When tetragonal ScZrN<sub>2</sub> (P4/nmm) is calculated with r2SCAN, the cell volume per atom is 11.7 Å^3/atom.
When CsSrAsO3 (P213) is calculated with an optimally tuned hybrid (PBE-based, with a spin-orbit correction), the calculated smallest vertical gap minus fundamental gap at the optimally tuned hybrid level is 0.07 eV.
When orthorhombic BaThTe<sub>3</sub> (Pnma) (temperature: 900, bands: hse06, carriers: holes, doping: 19) is calculated with strained cells' levels (r2SCAN, without spin-orbit coupling), the hole deformation potential is 1.2 eV.
When monoclinic K<sub>2</sub>Ca<sub>6</sub>Si<sub>4</sub>O<sub>15</sub> (P2/c) is calculated with r2SCAN, the cell volume per atom is 13.0 Å^3/atom.
We ran HSE06 on monoclinic Pb<sub>2</sub>Se<sub>5</sub> (C2) (level: amset-hse06, length: 12, thickness: 3, oxide: 0.7, gates: 2, supply: 0.6, off: -8) and found that its polar-phonon scattering rate 1/τ<sub>POP</sub> (minimum over carrier types) is 79.7 per ps.
We ran r2SCAN on rhombohedral Sm<sub>6</sub>CrO<sub>12</sub> (R-3) and found that its density ρ is 7.06 g/cm3 and its energy relative to the most stable decomposition products is 116 meV atom⁻¹.
When CsGaP2 (P21/c) is calculated with r2SCAN, the total magnetic moment per atom is 0.00 μ_B/atom.
We ran r2SCAN with the coupling to phonons on hexagonal ZrRhIn (P-62m) and found that its r2SCAN Sommerfeld coefficient is 12.56 mJ/(mol K²).
We ran r2SCAN on cubic Li<sub>3</sub>Hg (Pm-3m) and found that its total magnetic moment per atom is 0.00 μ_B/atom.
When rhombohedral Mg<sub>2</sub>Ni<sub>9</sub>Zn<sub>2</sub>Ga<sub>6</sub> (R-3m) is calculated with r2SCAN, the cell volume per atom is 13.3 Å^3/atom.
When monoclinic Au<sub>2</sub>SbAsTe<sub>2</sub> (Cc) is calculated with r2SCAN+rVV10, the cell volume per atom is 26.0 Å^3/atom.
When sulvanite Cu3NbTe4 (P-43m) is calculated with r2SCAN, the cell volume per atom is 26.5 Å^3/atom.
We ran r2SCAN+D4 on orthorhombic Pt<sub>2</sub>Te (Cmcm) and found that its bulk elastic modulus is 55 GPa.
We ran r2SCAN on the (10-13) surface plane of hexagonal TiReC<sub>2</sub> (P6<sub>3</sub>/mmc) and found that its work function is 3.85 eV.
When monoclinic Ti<sub>3</sub>Sn<sub>11</sub>O<sub>7</sub> (C2/m) is calculated with Meep, on r2SCAN, the WGP extinction ratio at 365 nm is 21.0 dB and the wire-grid polarizer transmittance at 365 nm is 73 %.
When GaAl4N5 (I-4m2) (temperature: 300, grain: 20) is calculated with Boltzmann equation in PET-MAD, on a structure that the potential relaxed and DFT didn't, the proportion of lattice thermal conductivity due to interband phonon tunnelling at 300 K (Boltzmann transport, machine-learned interatomic potential) is 0.12 %, the fraction of the scattering of heat-carrying phonons arising from four-phonon (4ph) processes at 300 K in a Boltzmann transport calculation with a machine learning interatomic potential (MLIP) is 1.9 %, the mean free path above which phonons carry half of the heat at 300 K (Boltzmann transport, machine-learned potential) is 146.1 nm, the κ<sub>lat</sub> (a axis, 300 K, MLIP-BTE) is 147.86 W/m-K, the lattice thermal conductivity along the b axis at 300 K from the Boltzmann transport equation with a machine-learning potential is 147.86 W/m-K and the c-axis phonon thermal conductivity κ<sub>ph</sub> at T = 300 K (Boltzmann transport equation, MLFF) is 66.70 W/m-K.